Compound & Space group & System & Theory & Remark & Formation energy [eV/atom] \\
\hline
Cd4SSeTe2 & I-4 & - & PET-MAD-S 1.6+D3(BJ) (machine-learned potential) & - & -0.66 \\
Mo2NiPt & P2/m & 2 + 2 superlattice & GGA-PBEsol & - & -0.17 \\
Nb2SeS & Pmm2 & 2 + 2 superlattice & SOGGA & - & -0.90 \\
Ir2Ni4Al2C & P4/mmm & - & r²SCAN & - & -0.38 \\
Eu$_2$HFCl$_2$ & P2$_1$/m & 2 + 2 superlattice & GGA-PBEsol & - & -2.39 \\
Y2Co4SiGe & Amm2 & 1 + 1 superlattice & r²SCAN & doubtful & -0.47 \\
Ir$_3$Rh$_3$Sn$_2$ & R$\bar{3}$m & 1 + 1 superlattice & LDA & doubtful: it includes the strain energy of another functional's geometry & -0.08 \\
AlGaSe$_2$Te & R3m & - & r²SCAN & doubtful: it includes the strain energy of another functional's geometry & -0.64 \\
Co$_2$TiSi$_2$ & I4/mmm & - & BEEF-vdW & - & -0.57 \\
Ti$_2$MoRu$_4$Ag & P4/mmm & - & MS-PBEl & - & -0.23 \\
LiPd$_4$In & F$\bar{4}$3m & - & PET-MAD-S 1.6 (machine-learned potential) & - & -0.31 \\
Sc$_2$HfTl & P4/mmm & - & GGA-PBEsol & - & -0.19 \\
Co$_5$Pd & P$\bar{6}$m2 & - & GGA-PBEsol & - & 0.07 \\
Pd$_2$Pt$_2$NiCu$_3$ & P4mm & 1 + 1 superlattice & r²SCAN & - & -0.12 \\
MoPtSi & Pnma & - & HSE06 & - & -0.57 \\
TiNbNi$_2$Cu$_2$ & P$\bar{3}$m1 & - & MACE-MPA-0 (machine-learned potential) & - & -0.16 \\
In$_2$AlGaSe$_6$ & R3m & 1 + 1 superlattice & LDA & doubtful: it includes the strain energy of another functional's geometry & -0.60 \\
V$_3$Cr$_3$Sn$_2$ & R$\bar{3}$ & 2 + 2 superlattice & rVV10 & doubtful: it includes the strain energy of another functional's geometry & 0.12 \\
VCoSi$_2$ & P4/nmm & - & HSE06 & - & -0.34 \\
Ta$_2$Te$_2$Se$_3$S$_3$ & Pm & 1 + 1 superlattice & r²SCAN & doubtful: it includes the strain energy of another functional's geometry & -0.52 \\
V$_6$GaIr & Pm$\bar{3}$ & 1 + 1 superlattice & AM05 & doubtful: it includes the strain energy of another functional's geometry & -0.38 \\
Ti$_4$Ag & I4/mmm & - & MACE-MPA-0 (machine-learned potential) & - & -0.02 \\
Ga2TeSSe & Cc & - & HSE06 & - & -0.62 \\
LaPrCu$_2$O$_6$ & R32 & 1 + 1 superlattice & GGA-PBEsol & - & -2.12 \\